Computed values

- Ga<sub>12</sub>Ti (Im-3, No. 204): BEEF-vdW energy of formation -0.07 eV per atom
- Sn<sub>3</sub>CuNi<sub>3</sub> (Cm, No. 8): HSE06 energy of formation -0.12 eV per atom
- CoRh<sub>4</sub>Zr<sub>5</sub> (P4/mmm, No. 123): PBEsol energy of formation -0.66 eV per atom
- Al<sub>2</sub>FeLaO<sub>6</sub> (P4/mmm, No. 123): AM05 (remark: not the ground state; doubtful: it includes the strain energy of another functional's geometry) energy of formation -2.50 eV per atom
- Ga<sub>2</sub>SeS (R3m, No. 160): r²SCAN+D3(BJ) energy of formation -0.74 eV per atom
- Ag<sub>12</sub>MoCr<sub>2</sub> (I4/m, No. 87): PBEsol energy of formation 0.32 eV per atom
- TaPtSe3Te (Cm): HSE06+D3(BJ) (remark: doubtful: it includes the strain energy of another functional's geometry) energy of formation -0.49 eV per atom
- Pb<sub>2</sub>AgPdCa (I-4m2, No. 119): PET-OMat-S (machine-learned potential) energy of formation -0.21 eV per atom
- Ti<sub>7</sub>Ir (Fm-3m, No. 225): rMS-RPBEl energy of formation -0.11 eV per atom
- Tl<sub>4</sub>SrBaS<sub>4</sub> (P2/m, No. 10): LDA (remark: doubtful: it includes the strain energy of another functional's geometry) energy of formation -1.10 eV per atom
- La2ScAlO6 (I4/m): MACE-MPA-0+D3(BJ) (machine-learned potential) energy of formation -3.66 eV per atom
- SnIn<sub>4</sub>Ni<sub>3</sub> (P4mm, No. 99): r²SCAN energy of formation -0.06 eV per atom
- Sn<sub>2</sub>InAu<sub>2</sub> (P6<sub>3</sub>/mmc, No. 194): r²SCAN energy of formation -0.17 eV per atom
- Re<sub>2</sub>Nb<sub>5</sub> (R-3m, No. 166): PET-OMat-S (machine-learned potential) energy of formation -0.20 eV per atom
- C<sub>8</sub>H<sub>6</sub>CrO<sub>4</sub> (P-1, No. 2): r²SCAN (remark: doubtful: it includes the strain energy of another functional's geometry) energy of formation -0.40 eV per atom
- Zr3S3Se2Te (P3m1): LDA (remark: doubtful: it includes the strain energy of another functional's geometry) energy of formation -1.43 eV per atom